Simulation summary

According to r²SCAN+U+rVV10, FePdBr6 (C2/m) has a single-layer total magnetization of 4 μB per formula unit, an overall nucleus-to-nucleus thickness of the 2D sheet of 3.48 Å, an interlayer d-spacing of the bulk of 5.49 Å and a d$_{min}$ (interlayer, atom to atom) of 3.74 Å.
According to r²SCAN+U+rVV10, CoMn$_3$O$_8$ (R-3m) has a single-layer total magnetization of 10 μB per formula unit, an overall nucleus-to-nucleus thickness of the 2D sheet of 1.90 Å, a relaxation strain of the exfoliated layer of -0.2 %, an interlayer d-spacing of the bulk of 4.40 Å and a d$_{min}$ (interlayer, atom to atom) of 3.00 Å.
At the r²SCAN+rVV10 level, PaHCl (R-3m) shows a single-layer total magnetization of 0.94 μB per formula unit, an overall nucleus-to-nucleus thickness of the 2D sheet of 7.47 Å, a relaxation strain of the exfoliated layer of 0.0 %, an interlayer d-spacing of the bulk of 10.49 Å and a d$_{min}$ (interlayer, atom to atom) of 3.61 Å.
According to r²SCAN+rVV10, GeIrSe$_4$ (C2/m) has a single-layer total magnetization of 0.46 μB per formula unit, an overall nucleus-to-nucleus thickness of the 2D sheet of 2.91 Å, an interlayer d-spacing of the bulk of 5.60 Å and a d$_{min}$ (interlayer, atom to atom) of 3.52 Å.
According to r²SCAN+rVV10, C$_{20}$H$_{20}$MnN$_2$O$_8$ (P-1) has a single-layer total magnetization of 5 μB per formula unit, an overall nucleus-to-nucleus thickness of the 2D sheet of 5.37 Å, an interlayer d-spacing of the bulk of 4.22 Å and a d$_{min}$ (interlayer, atom to atom) of 1.87 Å.
At the r²SCAN+rVV10 level, C4H6CuO5 (Pmn21) shows a single-layer total magnetization of 1 μB per formula unit, an overall nucleus-to-nucleus thickness of the 2D sheet of 8.00 Å, an interlayer d-spacing of the bulk of 6.03 Å and a d$_{min}$ (interlayer, atom to atom) of 2.37 Å.
According to r²SCAN+rVV10, VTeSe$_4$ (C2/m) has a single-layer total magnetization of 1.09 μB per formula unit, an overall nucleus-to-nucleus thickness of the 2D sheet of 3.11 Å, an interlayer d-spacing of the bulk of 5.97 Å and a d$_{min}$ (interlayer, atom to atom) of 3.51 Å.
At the r²SCAN+U+rVV10 level, CdMn2Br6 (P-31m) shows a single-layer total magnetization of 10 μB per formula unit, an overall nucleus-to-nucleus thickness of the 2D sheet of 3.07 Å, a relaxation strain of the exfoliated layer of 0.0 %, an interlayer d-spacing of the bulk of 6.26 Å and a d$_{min}$ (interlayer, atom to atom) of 3.85 Å.
According to r²SCAN+U+rVV10, Li$_2$MoBr$_6$ (R-3) has a single-layer total magnetization of 2 μB per formula unit, an overall nucleus-to-nucleus thickness of the 2D sheet of 2.96 Å, a relaxation strain of the exfoliated layer of 0.0 %, an interlayer d-spacing of the bulk of 6.09 Å and a d$_{min}$ (interlayer, atom to atom) of 3.79 Å.
At the r²SCAN+U+rVV10 level, Cr$_3$SeI$_6$Br (P3m1) shows a single-layer total magnetization of 9 μB per formula unit, an overall nucleus-to-nucleus thickness of the 2D sheet of 3.21 Å, a relaxation strain of the exfoliated layer of -0.2 %, an interlayer d-spacing of the bulk of 6.48 Å and a d$_{min}$ (interlayer, atom to atom) of 3.98 Å.
At the r²SCAN+rVV10 level, C28H16Cu2F8N2O10 (P-1) shows a single-layer total magnetization of 1 μB per formula unit, an overall nucleus-to-nucleus thickness of the 2D sheet of 8.35 Å, an interlayer d-spacing of the bulk of 6.77 Å and a d$_{min}$ (interlayer, atom to atom) of 1.64 Å.
According to r²SCAN+rVV10, C$_8$H$_5$CoKO$_5$ (C2/c) has a single-layer total magnetization of 0.00 μB per formula unit, an overall nucleus-to-nucleus thickness of the 2D sheet of 12.97 Å, an interlayer d-spacing of the bulk of 10.13 Å and a d$_{min}$ (interlayer, atom to atom) of 2.00 Å.
At the r²SCAN+U+rVV10 level, Fe7Sb10O18Cl8 (P-1) shows a single-layer total magnetization of 4 μB per formula unit, an overall nucleus-to-nucleus thickness of the 2D sheet of 5.28 Å, an interlayer d-spacing of the bulk of 7.33 Å and a d$_{min}$ (interlayer, atom to atom) of 3.37 Å.
At the r²SCAN+rVV10 level, MnTiSe$_4$ (C2/m) shows a single-layer total magnetization of 3.06 μB per formula unit, an overall nucleus-to-nucleus thickness of the 2D sheet of 3.02 Å, an interlayer d-spacing of the bulk of 6.00 Å and a d$_{min}$ (interlayer, atom to atom) of 3.61 Å.
At the r²SCAN+rVV10 level, C$_8$H$_5$CuN$_7$O$_2$ (P-1) shows a single-layer total magnetization of 1 μB per formula unit, an overall nucleus-to-nucleus thickness of the 2D sheet of 5.95 Å, an interlayer d-spacing of the bulk of 6.55 Å and a d$_{min}$ (interlayer, atom to atom) of 2.36 Å.
According to r²SCAN+rVV10, technetium trichloride (TcCl$_3$) (C2/m) has a single-layer total magnetization of 1 μB per formula unit, an overall nucleus-to-nucleus thickness of the 2D sheet of 3.20 Å, a relaxation strain of the exfoliated layer of 0.0 %, an interlayer d-spacing of the bulk of 5.91 Å and a d$_{min}$ (interlayer, atom to atom) of 3.47 Å.